formula, space group, functional, thermal expansion at 300 K (a) [ppm/K], thermal expansion at 300 K (b) [ppm/K], thermal expansion at 300 K (c) [ppm/K], measured
TiRu3O8, Immm, r²SCAN, 8.2, 3.7, 2.3, -
SrIrIn2, No. 63, r²SCAN, 7.0, 21.0, 13.0, -
wurtzite gallium monophosphide, -, r²SCAN, 5.3, 5.3, 5.3, "GaP (cubic, F-43m): linear thermal expansion coefficient 4.7 10⁻⁶/K (single crystal, 300 K); GaP (zincblende, F-43m): linear thermal expansion coefficient 5.3 10⁻⁶/K (single crystal, 300 K, n-type, 1-8e16 cm-3)"
AgCuAl2Te4, No. 82, r²SCAN+rVV10, 10.6, 10.6, 2.5, -